## CoAl growth by thermal ALD on mixed Al/Co-terminated CoAl(110) with the pulse sequence Co(iPrDAD)2–Al(CH₃)₃–H₂, doses: 10 Pa for 2 s then 100 Pa for 10 s then 100 Pa for 10 s, with 5 s purges, iPr-dad: 1,4-diisopropyl-1,4-diazabutadiene
a mean-field microkinetic model on rev-vdW-DF2 (worse than guessing on published processes) results
remark: this model missed its lab check; the model has no sink for the precursor's carbon, so any that stays limits growth; self-limited growth, off the film's composition
net GPC (Al, 400 °C): 4.0 atoms/nm²
net GPC (Co, 400 °C): 0.89 atoms/nm²

## thermal ALD of IrAl on Al/Ir-terminated IrAl(110) from Ir(C2H4)2Cp, then Al(CH3)3, doses: 10 Pa for 2 s then 100 Pa for 10 s, with 5 s purges
a mean-field microkinetic model on optB88-vdW//rev-vdW-DF2 (worse than guessing on published processes) results
remark: this model missed its lab check; the model has no sink for the precursor's carbon, so any that stays limits growth; no growth of IrAl, with solid C favoured; that may be false, as this functional puts deposition too far uphill; not yet steady
net GPC (Al, 100 °C): 0.00 atoms/nm²
net GPC (Ir, 100 °C): 0.00 atoms/nm²
net GPC (Al, 400 °C): 0.037 atoms/nm²
net GPC (Ir, 400 °C): 0.00 atoms/nm²

## thermal ALD of RhAl on Al/Rh-terminated RhAl(110) from RhCp(CO)2, then Al(C2H5)3, doses: 10 Pa for 2 s then 100 Pa for 10 s, with 5 s purges
a mean-field microkinetic model on RPBE//rev-vdW-DF2 (worse than guessing on published processes) results
remark: this model missed its lab check; the model has no sink for the precursor's carbon, so any that stays limits growth; no growth of RhAl, with solid C favoured; that may be false, as this functional puts deposition too far uphill
net GPC (Al, 100 °C): 0.00 atoms/nm²
net GPC (Rh, 100 °C): 0.00 atoms/nm²
net GPC (Al, 300 °C): 0.00 atoms/nm²
net GPC (Rh, 300 °C): 0.00 atoms/nm²

## thermal ALD of Al3Sc on Al/Sc-terminated Al3Sc(111) from ScCp3, then AlI3, then H2, doses: 10 Pa for 2 s then 100 Pa for 10 s then 100 Pa for 10 s, with 5 s purges
a mean-field microkinetic model on r2SCAN+rVV10//rev-vdW-DF2 (worse than guessing on published processes) results
remark: this model missed its lab check; the precursor already loosens a ligand as it lands; the model has no sink for the precursor's carbon, so any that stays limits growth; etching, with solid C favoured; that may be false, as this functional puts deposition too far uphill
net GPC (Al, 400 °C): -1.5 atoms/nm²
net GPC (Sc, 400 °C): -0.51 atoms/nm²

## thermal ALD of RuAl on Al-terminated RuAl(100) from Ru(chd)(CO)3, then Al(CH3)2Cl, then H2, doses: 10 Pa for 2 s then 100 Pa for 10 s then 100 Pa for 10 s, with 5 s purges, chd: 1,3-cyclohexadiene
a mean-field microkinetic model on RPBE//rev-vdW-DF2 (worse than guessing on published processes) results
remark: this model missed its lab check; growth from the precursor alone may be false; the model has no sink for the precursor's carbon, so any that stays limits growth; no growth of RuAl; that may be false, as this functional puts deposition too far uphill
net GPC (Al, 100 °C): 0.00 atoms/nm²
net GPC (Ru, 100 °C): 0.00 atoms/nm²

## thermal ALD of Al3Ta on Al-terminated Al3Ta(110) from TaCp(CO)4, then AlH3(N(CH3)3), doses: 10 Pa for 2 s then 100 Pa for 10 s, with 5 s purges
a mean-field microkinetic model on rev-vdW-DF2 (worse than guessing on published processes) results
remark: this model missed its lab check; the model has no sink for the precursor's carbon, so any that stays limits growth; saturation is unsure, as dense layers rebuild the surface; the cycles deposit an excess of the co-reactant's metal; the co-reactant alone keeps depositing its own metal
net GPC (Al, 400 °C): 1.2e+06 atoms/nm²
net GPC (Ta, 400 °C): 0.00 atoms/nm²

## thermal ALD of TiAl on Al-terminated γ-TiAl(110) from Ti(N(CH3)2)2Cl2, then Al(CH3)2Cl, then H2, doses: 10 Pa for 2 s then 100 Pa for 10 s then 100 Pa for 10 s, with 5 s purges
a mean-field microkinetic model on r2SCAN+rVV10//rev-vdW-DF2 (worse than guessing on published processes) results
remark: this model missed its lab check; growth from the precursor alone may be false; the model has no sink for the precursor's carbon, so any that stays limits growth; saturation is unsure, as dense layers rebuild the surface; the slab's lower magnetic state isn't used; no growth of TiAl, with solid TiC favoured; that may be false, as this functional puts deposition too far uphill
net GPC (Al, 100 °C): 0.00 atoms/nm²
net GPC (Ti, 100 °C): 0.00 atoms/nm²

## Ni(Me-amd)2/AlCl₃/H₂ thermal ALD sequence for NiAl on the Al/Ni-terminated NiAl(110) surface, doses: 10 Pa for 2 s then 100 Pa for 10 s then 100 Pa for 10 s, with 5 s purges, Me-amd: N,N'-dimethylacetamidinate
a mean-field microkinetic model on optB88-vdW//rev-vdW-DF2 (worse than guessing on published processes) results
remark: this model missed its lab check; growth from the precursor alone may be false; the precursor already loosens a ligand as it lands; the model has no sink for the precursor's carbon, so any that stays limits growth; unlimited, CVD-like growth from an endless supply of gas, off the film's composition, with solid C favoured
net GPC (Al, 200 °C): 0.017 atoms/nm²
net GPC (Ni, 200 °C): 62 atoms/nm²
net GPC (Al, 300 °C): 2.6 atoms/nm²
net GPC (Ni, 300 °C): 5100 atoms/nm²
net GPC (Al, 400 °C): 2.7 atoms/nm²
net GPC (Ni, 400 °C): 52000 atoms/nm²

## thermal ALD of CuAl2 on Al-terminated θ-CuAl2(001) from Cu(hfac)(vtms), then Al(CH3)3, doses: 10 Pa for 2 s then 100 Pa for 10 s, with 5 s purges, hfac: hexafluoroacetylacetonate, vtms: vinyltrimethylsilane, SiC5H12
a mean-field microkinetic model on rev-vdW-DF2 (worse than guessing on published processes) results
remark: this model missed its lab check; the model has no sink for the precursor's carbon, so any that stays limits growth; saturation is unsure, as dense layers rebuild the surface; no growth of CuAl2, with solid Al2O3 favoured; that may be false, as this functional puts deposition too far uphill
net GPC (Al, 100 °C): 0.00 atoms/nm²
net GPC (Cu, 100 °C): 0.00 atoms/nm²

## thermal atomic layer deposition of Al₃Ti from sequential pulses of Ti(CH₃)Cl₃, Al(N(CH₃)₂)3 and H₂ on the Al-terminated Al₃Ti(110) surface, doses: 10 Pa for 2 s then 100 Pa for 10 s then 100 Pa for 10 s, with 5 s purges
a mean-field microkinetic model on RPBE//rev-vdW-DF2 (worse than guessing on published processes) results
remark: this model missed its lab check; the model has no sink for the precursor's carbon, so any that stays limits growth; saturation is unsure, as dense layers rebuild the surface; no growth of Al3Ti, with solid TiC favoured; that may be false, as this functional puts deposition too far uphill; not yet steady
net GPC (Al, 100 °C): -0.024 atoms/nm²
net GPC (Ti, 100 °C): 0.00 atoms/nm²